Computed values

We ran r2SCAN+rVV10 on TaS4At [P-1] and found that its number of 5d electrons per tantalum atom in filled states is 3.8, its number of 3p electrons per sulfur atom in filled states is 4.2, its centre of gravity of the occupied S 3p states with respect to the Fermi energy is -4.39 eV, its number of 6p electrons per astatine atom in filled states is 5.0 and its centre of gravity of the occupied At 6p states with respect to the Fermi energy is -2.27 eV.
We ran r2SCAN+rVV10 on Sr3Au2Zn2Sb4 [P-3m1] and found that its number of 5p electrons per antimony atom in filled states is 4.6 and its centre of gravity of the occupied Sb 5p states with respect to the Fermi energy is -2.92 eV.
When Fr2CrSe2 [Ibam] is calculated with r2SCAN+rVV10, the number of 3d electrons per chromium atom in filled states is 4.8, the centre of gravity of the occupied Cr 3d states with respect to the top of the valence band is -1.45 eV, the number of 4p electrons per selenium atom in filled states is 5.1 and the centre of gravity of the occupied Se 4p states with respect to the top of the valence band is -2.48 eV.
When BaCo2(P2O7)2 [P-1] is calculated with r2SCAN+U, the number of 5p electrons per barium atom in filled states is 6.0, the centre of gravity of the occupied Ba 5p states with respect to the top of the valence band is -10.30 eV, the number of 3d electrons per cobalt atom in filled states is 6.7, the centre of gravity of the occupied Co 3d states with respect to the top of the valence band is -4.70 eV, the number of 3p electrons per phosphorus atom in filled states is 1.1 and the centre of gravity of the occupied P 3p states with respect to the top of the valence band is -5.26 eV.
We ran DFT-r2SCAN on NdRuGe [P4/nmm] and found that its number of 5d electrons per neodymium atom in filled states is 2.2, its centre of gravity of the occupied Nd 5d states with respect to the Fermi energy is -2.07 eV, its number of 4d electrons per ruthenium atom in filled states is 7.4, its centre of gravity of the occupied Ru 4d states with respect to the Fermi energy is -2.26 eV, its number of 4s electrons per germanium atom in filled states is 1.3 and its centre of gravity of the occupied Ge 4s states with respect to the Fermi energy is -9.06 eV.
When Cs3Al2As3 [P21/m] is calculated with r2SCAN+rVV10, the number of 5p electrons per cesium atom in filled states is 5.9, the centre of gravity of the occupied Cs 5p states with respect to the top of the valence band is -9.37 eV, the number of 3p electrons per aluminum atom in filled states is 1.8, the number of 4s electrons per arsenic atom in filled states is 1.6, the centre of gravity of the occupied As 4s states with respect to the top of the valence band is -9.70 eV and the number of 4p electrons per arsenic atom in filled states is 4.3.
We ran DFT-r2SCAN on La2Ir4Sn3Ge [P-4m2] and found that its number of 5s electrons per tin atom in filled states is 1.3, its centre of gravity of the occupied Sn 5s states with respect to the Fermi energy is -8.11 eV, its number of 5p electrons per tin atom in filled states is 2.6, its centre of gravity of the occupied Sn 5p states with respect to the Fermi energy is -3.49 eV, its number of 4s electrons per germanium atom in filled states is 1.4 and its centre of gravity of the occupied Ge 4s states with respect to the Fermi energy is -8.89 eV.
We ran r2SCAN+rVV10 on ZnGe2F6 [C2/c] and found that its number of 2p electrons per fluorine atom in filled states is 5.6 and its centre of gravity of the occupied F 2p states with respect to the top of the valence band is -4.01 eV.